First-principles data

Task: estimate the ωB97M-V//ωB97X-D3(BJ) result for the gas-phase fragmentation [In(OSiH3)]⁺ → In⁺ + SiH3O (remark: not checked against measurements).
Answer: 0 K dissociation energy 0.83 eV

Q: What does ωB97M-V//ωB97X-D3(BJ) give for the PHBr⁻ + H dissociation channel of isolated PH2Br⁻ (remark: not checked against measurements)?
A: The 0 K dissociation energy is 2.60 eV.

Q: What does ωB97M-V//ωB97X-D3(BJ) give for the gas-phase dissociation GaFBr⁺ → GaBr + F⁺ (remark: not checked against measurements)?
A: The 0 K dissociation energy is 12.09 eV.

Q: What does ωB97M-V//ωB97X-D3(BJ) give for the TaClBr3⁻ + Br dissociation channel of isolated TaClBr4⁻ (remark: not checked against measurements; far from the other functionals)?
A: The 0 K dissociation energy is 3.47 eV.

Task: estimate the ωB97M-V//ωB97X-D3(BJ) result for the gas-phase dissociation SiMe2Br⁻ → SiMe2 + Br⁻ (remark: not checked against measurements).
Answer: 0 K dissociation energy 1.43 eV

Q: What does ωB97M-V//ωB97X-D3(BJ) give for W-atom loss from W(OH)⁻ to give OH⁻ in the gas phase (remark: not checked against measurements; includes a large, rough spin-orbit shift; a ground state's spin is unsure)?
A: The 0 K dissociation energy is 3.78 eV.

Task: estimate the ωB97M-V//ωB97X-D3(BJ) result for the gas-phase dissociation InBr3(NCMe)⁺ → InBr2(NCMe)⁺ + Br (NCMe: acetonitrile) (remark: not checked against measurements).
Answer: 0 K dissociation energy 0.72 eV

Q: What does ωB97M-V//ωB97X-D3(BJ) give for the gas-phase dissociation GeMe3(vinyl)⁺ → GeMe3 + C2H3⁺ (remark: not checked against measurements)?
A: The 0 K dissociation energy is 3.30 eV.

Q: What does ωB97M-V//ωB97X-D3(BJ) give for the gas-phase dissociation Si(NH2)(NMe2)2⁻ → Si(NH2)(NMe2) + NMe2⁻ (remark: not checked against measurements)?
A: The 0 K dissociation energy is 2.31 eV.

Task: estimate the ωB97M-V//ωB97X-D3(BJ) result for the gas-phase fragmentation [FeBr(CO)]⁺ → [FeBr]⁺ + CO (remark: not checked against measurements).
Answer: 0 K dissociation energy 1.29 eV

Q: What does ωB97M-V//ωB97X-D3(BJ) give for the gas-phase dissociation Mo(PF3)3⁺ → Mo(PF3)2⁺ + PF3 (remark: not checked against measurements; far from the other functionals; a ground state's spin is unsure)?
A: The 0 K dissociation energy is 1.20 eV.

Q: What does ωB97M-V//ωB97X-D3(BJ) give for the gas-phase fragmentation [Ru(C2H4)(CO)2]⁺ → [Ru(CO)2]⁺ + C2H4 (remark: not checked against measurements; unsure, as CCSD(T) disagrees)?
A: The 0 K dissociation energy is 1.75 eV.